Calculated properties

Calculations on the N(C) defect (site 2 of 2) in tetragonal W4C3 (I4/mmm, No. 139) (1/15 substitution) with DFT (PBEsol) yield an energy of substitution of -0.35 eV.